Simulation summary

Within HSE06, CdMg2SeTe2 (I-4m2) is found to have a volume of 31.6 A^3/atom.

AgBi3S6 (P-1) (under uniaxial strain of +0.8% in the [010] direction) was studied in optPBE-vdW, where its volume equals 25.5 A^3/atom.

Within r2SCAN+D3(BJ), Ag2InBS4 (I-4) (+3% biaxial strain in the (001) plane) is found to have a volume of 20.2 A^3/atom.

Ba2CeRuO6 (Fm-3m) was studied in r²SCAN, where its volume equals 15.0 A^3/atom.

Within rVV10, AsF4 (P1) is found to have a volume of 14.3 A^3/atom.

Within LDA, MnAl (Cmcm) is found to have a volume of 12.6 A^3/atom.

Within MACE-MPA-0 (machine-learned potential), Zr2Sb (I4/mmm) is found to have a volume of 22.5 A^3/atom.

Within MACE-MPA-0+D3(BJ) (machine-learned potential), KRb3Zn2Se4 (Cm) is found to have a volume of 30.7 A^3/atom.